Simulation summary

1. gas-phase dissociative electron attachment e⁻ + BCl3(PMe3) → BCl3⁻ + PMe3: r²SCAN-D4//ωB97X-D3(BJ) (remark: not checked against measurements) thermochemical threshold energy at 0 K 0.65 eV